formula & case & method & lattice constant a [Å] & lattice constant b [Å] & mean distance to the nearest neighbour [Å] & height between the outermost atoms [Å] & mean distance from Te to its 3 nearest neighbours [Å] \\
\hline
ordered Zr$_{0.5}$Ti$_{0.5}$Te$_2$ & isolated sheet & DFT (PBEsol) & 3.750 & 6.514 & 2.786 & 3.649 & 2.816 \\